DFT results

1. RuCo₃Si₄ in R3, No. 146: DFT (PBEsol) magnetization M 0.11 Bohr magnetons per atom
2. FeAl in Pm3̄m, No. 221, under 5 GPa pressure: PBE+D2 magnetization M 0.33 Bohr magnetons per atom